First-principles data

Compound  Case  Method  Remark  Result
gaseous PMe2(NEtMe)  name: (ethylmethylamino)dimethylphosphine  ωB97M-V//ωB97X-D3(BJ)  not checked against measurements  vertical ionisation energy (VIE) 8.14 eV; adiabatic IP 7.12 eV
gaseous Cr(C6H6)(CO)2  name: (benzene)dicarbonylchromium  r²SCAN-D4//ωB97X-D3(BJ)  not checked against measurements; a ground state's spin is unsure  vertical ionisation energy (VIE) 6.90 eV; adiabatic IP 6.56 eV; vertical electron affinity (VEA) 0.89 eV; adiabatic electron affinity (EA_a) 1.29 eV
gaseous PH2(hmds)  name: (bis(trimethylsilyl)amino)phosphine  r²SCAN-D4//ωB97X-D3(BJ)  not checked against measurements  vertical ionisation energy (VIE) 8.27 eV; adiabatic IP 7.25 eV
gaseous Ti(tBu)(OMe)3  name: (tert-butyl)trimethoxotitanium  r²SCAN-D4//ωB97X-D3(BJ)  not checked against measurements  vertical ionisation energy (VIE) 7.49 eV; adiabatic IP 6.74 eV; adiabatic electron affinity (EA_a) 0.01 eV; anion VDE 0.68 eV
gaseous Ir(dmae)  name: (2-dimethylaminoethoxo)iridium  CCSD(T)//ωB97X-D3(BJ)  not checked against measurements  vertical ionisation energy (VIE) 6.31 eV; adiabatic IP 6.21 eV
gaseous SePh2  name: diphenylselenium  PBE0-D3(BJ)//ωB97X-D3(BJ)  not checked against measurements  vertical ionisation energy (VIE) 7.52 eV; adiabatic IP 7.36 eV
gaseous Te(NHMe)(NEtMe)  name: (ethylmethylamido)(methylamido)tellurium  CCSD(T)//ωB97X-D3(BJ)  not checked against measurements  vertical ionisation energy (VIE) 7.93 eV; adiabatic electron affinity (EA_a) 0.35 eV; anion VDE 1.48 eV
gaseous CrOF4  name: tetrafluorooxochromium  CCSD(T)//ωB97X-D3(BJ)  not checked against measurements; spin-contaminated  vertical ionisation energy (VIE) 14.35 eV
gaseous SbCl2(NiPr2)  name: dichloro(diisopropylamido)antimony  r²SCAN-D4//ωB97X-D3(BJ)  not checked against measurements  vertical ionisation energy (VIE) 7.99 eV; adiabatic electron affinity (EA_a) 1.43 eV; anion VDE 2.95 eV
gaseous Mg(NMe2)2  name: bis(dimethylamido)magnesium  CCSD(T)//ωB97X-D3(BJ)  not checked against measurements  vertical ionisation energy (VIE) 7.55 eV; adiabatic IP 7.29 eV; adiabatic electron affinity (EA_a) 0.49 eV; anion VDE 1.08 eV
gaseous TaCl4(Me-amd)  name: tetrachloro(N,N'-dimethylacetamidinato)tantalum  r²SCAN-D4//ωB97X-D3(BJ)  not checked against measurements  vertical ionisation energy (VIE) 8.46 eV; adiabatic IP 7.99 eV; vertical electron affinity (VEA) 1.54 eV; adiabatic electron affinity (EA_a) 1.76 eV; anion VDE 1.95 eV
gaseous W(CO)5(NMe3)  name: pentacarbonyl(trimethylamine)tungsten  ωB97M-V//ωB97X-D3(BJ)  not checked against measurements; far from the other functionals  vertical ionisation energy (VIE) 7.25 eV; adiabatic IP 7.04 eV
gaseous TaCl4(NHMe)  name: tetrachloro(methylamido)tantalum  CCSD(T)//ωB97X-D3(BJ)  not checked against measurements  vertical ionisation energy (VIE) 10.18 eV; adiabatic IP 8.96 eV; vertical electron affinity (VEA) 1.87 eV; adiabatic electron affinity (EA_a) 2.15 eV; anion VDE 2.40 eV
gaseous MoCl5(NH2)  name: amidopentachloromolybdenum  CCSD(T)//ωB97X-D3(BJ)  not checked against measurements; spin-contaminated  vertical ionisation energy (VIE) 10.55 eV
gaseous NbCl5(PMe3)  name: pentachloro(trimethylphosphine)niobium  r²SCAN-D4//ωB97X-D3(BJ)  not checked against measurements  vertical ionisation energy (VIE) 9.13 eV; adiabatic IP 8.48 eV; vertical electron affinity (VEA) 2.14 eV; adiabatic electron affinity (EA_a) 2.58 eV; anion VDE 2.72 eV
gaseous La(NH2)(OEt)2  name: amidodiethoxolanthanum  ωB97M-V//ωB97X-D3(BJ)  not checked against measurements  vertical ionisation energy (VIE) 8.39 eV; adiabatic IP 7.48 eV; vertical electron affinity (VEA) 0.18 eV; adiabatic electron affinity (EA_a) 0.28 eV; anion VDE 0.41 eV